Computed values

crystal, system, functional, remark, result
anti-aligned MgCl2-on-PtS2 bilayer in the AbC BaC registry, "stacking listed bottom to top, anions in uppercase, layers strained to a common in-plane lattice constant", HSE06 on r²SCAN+rVV10 geometries, not checked against measurements, "VBM relative to the vacuum level above (at 0.50 of the way from Γ to K) -6.919 eV; layer 1 character of the valence-band maximum (bottom layer = 1) 99 %; layer 2 character of the valence-band maximum (bottom layer = 1) 1 %; EC − E_vac (vacuum above, CBM at k = Γ + 0.46(M − Γ)) -4.287 eV; proportion of the conduction-band-edge state localised in layer 1 from the bottom 99 %; proportion of the conduction-band-edge state localised in layer 2 from the bottom 1 %"
6-layer stack of BN in Ab Bc Ca Ab Bc Ab stacking, "stacking notation starts at the bottom, capitals mark anions", optB86b-vdW, not checked against measurements, energy of the valence band top measured from the vacuum level above -5.570 eV; conduction band edge Ec relative to the vacuum level on the upper side -1.733 eV
antiparallel bilayer of H-WTe2 on SnS2 in AbC AcA stacking, "stacking listed bottom to top, anions in uppercase, layers strained to a common in-plane lattice constant", rev-vdW-DF2, "not checked against measurements; rough, as the gap is nearly or fully closed", energy of the valence band top measured from the vacuum level above -5.017 eV; conduction band edge Ec relative to the vacuum level on the upper side -4.924 eV
ZnCl2 (CdI2 type) on HfS2 as a parallel bilayer in the eclipsed AbC AbC stacking, "stacking listed bottom to top, anions in uppercase, layers strained to a common in-plane lattice constant", rev-vdW-DF2 with spin-orbit coupling, not checked against measurements, VBM at Γ relative to the vacuum level above -6.315 eV; layer 1 character of the valence-band maximum (bottom layer = 1) 100 %; layer 2 character of the valence-band maximum (bottom layer = 1) 0.00 %; E_CBM at M w.r.t. the vacuum above the top surface -5.305 eV; proportion of the conduction-band-edge state localised in layer 1 from the bottom 100 %; proportion of the conduction-band-edge state localised in layer 2 from the bottom 0.00 %
parallel bilayer of H-WTe2 on PtS2 in AbC AbA stacking, "stacking listed bottom to top, anions in uppercase, layers strained to a common in-plane lattice constant", rev-vdW-DF2 with spin-orbit coupling, not checked against measurements, "valence band edge Ev(K) relative to the vacuum above the top surface -4.656 eV; layer 1 character of the valence-band maximum (bottom layer = 1) 7 %; layer 2 character of the valence-band maximum (bottom layer = 1) 93 %; EC − E_vac (vacuum above, CBM at k = Γ + 0.50(M − Γ)) -4.324 eV; proportion of the conduction-band-edge state localised in layer 1 from the bottom 87 %; proportion of the conduction-band-edge state localised in layer 2 from the bottom 13 %"
an α-In2Se3-type monolayer of AlInS2Se (S-Al-Se-In-S from the bottom), "the polar form is the one with its fourfold metal below, in the reversed form with its fourfold metal above, on the polar form's lattice", HSE06 on r²SCAN+rVV10 geometries, not checked against measurements, VBM with respect to the top-side vacuum level (at 0.25 of the way from Γ to M) -5.959 eV; Γ-valley conduction band edge Ec relative to the vacuum level on the upper side -3.720 eV
"NbOI2-type monolayer of TaOBrI (Br above, I below)", structural relaxation initialized in a polar state, DFT-r2SCAN, not checked against measurements; it has no polar well, energy of the valence band top measured from the vacuum level above -5.755 eV; conduction band edge Ec relative to the vacuum level on the upper side -4.571 eV
bilayer of GaSe-type Ga2SSe (Se-Ga-Ga-S from the bottom) on SnS2 in AbC BccB stacking, "stacking listed bottom to top, anions in uppercase, layers strained to a common in-plane lattice constant", rev-vdW-DF2, not checked against measurements, energy of the valence band top measured from the vacuum level above -6.252 eV; conduction band edge Ec relative to the vacuum level on the upper side -5.640 eV
bilayer of GaSe-type GaInTe2 (Te-In-Ga-Te from the bottom) on GaSe-type GaInTe2 (Te-Ga-In-Te from the bottom) in AbbA CbbC stacking, "stacking notation starts at the bottom, capitals mark anions", DFT (LDA), not checked against measurements, energy of the valence band top measured from the vacuum level above -5.014 eV; conduction band edge Ec relative to the vacuum level on the upper side -4.148 eV
monolayer boron phosphide on a polar monolayer of α-In2Se3-type Ga2S3, "2×2 on √3×√3 cells, rotated by 30°, the polar layer strained to fit, the polar layer's dipole away from boron phosphide, which lies on its sixfold side", optB86b-vdW, "not checked against measurements; rough, as the gap is nearly or fully closed", energy of the valence band top measured from the vacuum level above -5.334 eV; conduction band edge Ec relative to the vacuum level on the upper side -5.310 eV
bilayer of ZrSSe (S-Zr-Se from the bottom) in AbC BaC stacking, "stacking notation starts at the bottom, capitals mark anions", DFT (LDA), not checked against measurements, energy of the valence band top measured from the vacuum level above -5.942 eV; conduction band edge Ec relative to the vacuum level on the upper side -5.582 eV
a bilayer of ZrSSe (Se-Zr-S from the bottom) on SnSe2 in AbC BaC stacking, "sites lettered from the bottom, anions in capitals, strained to a common lattice", rev-vdW-DF2 with spin-orbit coupling, not checked against measurements, VBM at Γ relative to the vacuum level above -5.927 eV; layer 1 character of the valence-band maximum (bottom layer = 1) 75 %; layer 2 character of the valence-band maximum (bottom layer = 1) 25 %; E_CBM at M w.r.t. the vacuum above the top surface -5.410 eV; proportion of the conduction-band-edge state localised in layer 1 from the bottom 98 %; proportion of the conduction-band-edge state localised in layer 2 from the bottom 2 %
1L InS (GaSe type) on polar 1L Ga2Se3 (α-In2Se3 type), "GaSe-structured InS on the sixfold side of the polar layer, 1×1 on 1×1 cells, polar layer strained to fit, its dipole pointing away from InS", r²SCAN+rVV10, not checked against measurements, VBM relative to the vacuum level above (at 0.25 of the way from Γ to K) -6.437 eV; layer 1 character of the valence-band maximum (bottom layer = 1) 38 %; layer 2 character of the valence-band maximum (bottom layer = 1) 62 %; Γ-valley conduction band edge Ec relative to the vacuum level on the upper side -5.174 eV; proportion of the conduction-band-edge state localised in layer 1 from the bottom 93 %; proportion of the conduction-band-edge state localised in layer 2 from the bottom 7 %
"ZrSSe/HfSe2 heterobilayer (top/bottom) in AbC/BaC stacking, upper layer S-Zr-Se bottom to top", "stacking listed bottom to top, anions in uppercase, layers strained to a common in-plane lattice constant", rev-vdW-DF2 with spin-orbit coupling, not checked against measurements, VBM at Γ relative to the vacuum level above -5.544 eV; layer 1 character of the valence-band maximum (bottom layer = 1) 99 %; layer 2 character of the valence-band maximum (bottom layer = 1) 1 %; E_CBM at M w.r.t. the vacuum above the top surface -5.368 eV; proportion of the conduction-band-edge state localised in layer 1 from the bottom 1 %; proportion of the conduction-band-edge state localised in layer 2 from the bottom 99 %
bilayer of boron phosphide on WSSe (S-W-Se from the bottom) in AbA Ba stacking, "stacking listed bottom to top, anions in uppercase, layers strained to a common in-plane lattice constant", HSE06 on r²SCAN+rVV10 geometries, not checked against measurements, valence band edge Ev(K) relative to the vacuum above the top surface -5.386 eV; layer 1 character of the valence-band maximum (bottom layer = 1) 100 %; layer 2 character of the valence-band maximum (bottom layer = 1) 0.00 %; conduction band minimum at K relative to the top vacuum level -4.104 eV; proportion of the conduction-band-edge state localised in layer 1 from the bottom 5 %; proportion of the conduction-band-edge state localised in layer 2 from the bottom 95 %
α-In2Se3-type monolayer of Al2Se2Te (Se-Al-Se-Al-Te from the bottom), "polar starting point (bottom metal in tetrahedra, top metal in octahedra), relaxed", DFT (LDA), not checked against measurements, energy of the valence band top measured from the vacuum level above -5.250 eV; conduction band edge Ec relative to the vacuum level on the upper side -5.060 eV